rock-salt NdN: theory against experiment

Debye temperature. Calculations give 468 K with r2SCAN. In the lab it is 300 K and 360 K (ceramic, calorimetric, approximate value).